Simulation summary

Within RPBE//rev-vdW-DF2, the N2H4* → NH2NH* + H* step on ruthenium(10-15) carrying 1.2 preadsorbed 1,3-cyclohexadiene (chd) molecules per nm² (1.69 nm² cell, chd: 1,3-cyclohexadiene) (remark: any barrier to entering the layer is left out) is found to have a transition-state energy referenced to the vapour-phase reactant of 0.25 eV.
Within rev-vdW-DF2//r2SCAN+rVV10, the reaction N2H4 → NHNH2* + H* (dissociative adsorption) on adsorbate-free Ge(100) reconstructed p(2×2) with buckled dimers (surface cell area 1.28 nm²) (remark: r2SCAN+rVV10 missed its lab check on barriers) is found to have an Ea (relative to the adsorbed state) of 1.17 eV, a transition-state energy relative to the separated reactants of -0.01 eV and a reverse reaction barrier of 0.68 eV.
H elimination, SiH3N(C(CH3)(NCH3))(CH3)* → SiH2N(C(CH3)(NCH3))(CH3)* + H*, on Sc/Si-terminated ScSi(010) (c < a < b axis convention) was studied in rev-vdW-DF2 (remark: it probably has a faster way to split), where its transition-state Si–H bond length for the bond being broken equals 2.60 angstrom, its modulus of the imaginary harmonic frequency of the transition structure on a rigid slab equals 400 cm-1, its Q_ads^TS (Bader, net) equals -1.33 e and its ZPVE correction to the forward barrier height equals -0.08 eV.
A Zn atom (bonded to 5 O; 3.66 Å from the defect) at an O vacancy holding two H (charge 0; as two H on metals; the missing O was bonded to 2 In and 1 Zn; nearest metals Zn at 1.8 Å, In at 1.9 Å, In at 2.4 Å, In at 3.1 Å and Zn at 3.6 Å) in amorphous In-Zn oxide (In:Zn = 1:2) was studied in r²SCAN (remark: such values missed their lab check; a learned potential made the glass), where its QCC C_Q for Zn-67 equals -28.7 MHz and its asymmetry parameter η of the electric field gradient tensor equals 0.86.
A surface As atom (bonded to 3 Ga, and to Si of the adsorbate; 0.4 Å below the adsorbate-free surface's top heavy atom) beside reacted Si2Cl6 (split into Cl5Si2 (on As) and Cl (on Ga)) on bare GaAs (110) substrate (surface coverage 0.74 nm⁻²) was studied in r2SCAN ΔSCF on r2SCAN+rVV10 geometries (remark: its lab check passed, but had no case like this; its calibration, in a metal, may not carry over; other products may be lower), where its EB(As 3d5/2) (adsorbate-free surface E_vac = 0, calibrated to one experimental line) equals 46.19 eV.
Within PBEsol, Pt(111)-supported Ta4 cluster (best structure from the search, no reaction with the substrate) (remark: the same calculation in r2SCAN+rVV10 missed its lab check; rests on an intact structure that is metastable against reacting with the surface) is found to have a per-atom dissociation energy of the supported cluster into isolated adatoms of -0.38 eV, an energy cost of splitting off one atom as an isolated adatom of -0.16 eV, an energy per atom relative to the bulk metal of 0.59 eV, a binding energy per atom relative to free atoms (positive = bound) of 8.34 eV and an energy cost of dividing into two surface-bound clusters with 2 and 2 atoms of 0.19 eV.
The reaction SiH(NMe2)3 → SiH(NMe2)2* + NMe2* (dissociative adsorption) on bare α-quartz SiO2(0001), closed by siloxane bridges (1.44 nm² cell) was studied in r2SCAN+rVV10 (remark: not checked against measurements), where its reactant adsorption energy (negative if bound) equals -0.49 eV.
Within r2SCAN+rVV10, a free-standing (100) slab of antipolar orthorhombic (Pbca) Hf0.5Zr0.5O2 with 6 cation layers (Miller indices referred to a 10.0 × 5.2 × 5.1 Å cell, alternating Hf and Zr planes, 2 O replaced by NH per 27 Å² cell on each surface) (remark: not checked against measurements; the bare film is only metastable; sensitive to the arrangement of H) is found to have an ionization potential change ΔI compared with the bare slab (bulk valence band top to vacuum level, both faces averaged) of -1.54 eV.
Within r²SCAN, the recoil ejection of SiBr from the surface of (100) silicon substrate, originally bare with buckled dimers in a p(2×2) pattern, that has taken up 3.4 × 10¹⁴ HBr/cm² (surface-normal impulse toward the vacuum on all of SiBr, linked to the slab by 3 Si–Si bonds, its Si located 2.07 Å below the uppermost atom, 1.18 nm² cell at 0 K) (remark: Bader's method divides the host's own bonds unreliably) is found to have a pre-recoil Bader charge QB of the Si that receives the kick of 0.52 e and a mean Bader charge on the bonded Si neighbors before the kick of 0.28 e.
Within r²SCAN, SrF2 in Fm-3m (cubic fluorite phase) is found to have a unit-cell parameter a of 5.789 angstrom. Experimentally, it has a = 5.8 Å (fluorite type).
Within rev-vdW-DF2, CH3NCCH2(ads) → CH2CNCH2(ads) + H(ads) on Al/Cu-terminated η2-CuAl(001) in the b < c < a axis setting (remark: this method missed its lab check; the barrier may be too low, as DFT didn't follow the whole path) is found to have an activation energy from the adsorbed reactant of 1.51 eV and a transition-state energy referenced to the vapour-phase reactant of -1.27 eV.
the aqueous cleavage of the Si-O bond of Si(CH3)3-OSi(OH)3 (a cluster model of a silylated oxide or low-k film) by H3PO4 with H3O⁺ (3 further explicit waters, etchant at 1 mol/L, its parts already together, direct path with no adduct) was studied in ωB97M-V/C-PCM//B3LYP-D4 (remark: this method missed its lab check; the change with temperature is unreliable), where its log₁₀(k_TST/s⁻¹) per bond (80 °C, [preassociated etchant] = 1 M) equals -5.0 and its log₁₀(k_TST/s⁻¹) per bond (160 °C, [preassociated etchant] = 1 M) equals -3.6.